Crystal	Case	Functional	Remark	Result
bare NiSi(010), in the setting Pnma, whose b is the shortest axis	N atom (bonded to 2 C and Hf) of intact adsorbed Hf(NEtMe)4, coverage 0.44 per nm²	RPBE ΔSCF on r²SCAN+rVV10 geometries	its lab check passed, but had no case like this; the thin slab distorts; the surface is metastable, as it has a lower form; a charge-transfer final state, so the main line may lie higher	core-level N 1s binding energy (from the Fermi level, calibrated to one measured line) 398.60 eV
bare (0001) face of beta-Si₃N₄	N atom (bonded to 2 C and Sn; N-C 1.44 Å, N-Sn 2.04 Å) of intact adsorbed Sn(NMe2)4, surface coverage 0.67 nm⁻²	HSE06 ΔSCF on r²SCAN+rVV10 geometries	its lab check passed, but had no case like this; the surface is metastable, as it has a lower form	core-level N 1s binding energy (from the vacuum level of the adsorbate-free surface, calibrated to one measured line) 404.03 eV; core-level N 1s binding-energy shift (relative to the substrate's own line) 1.37 eV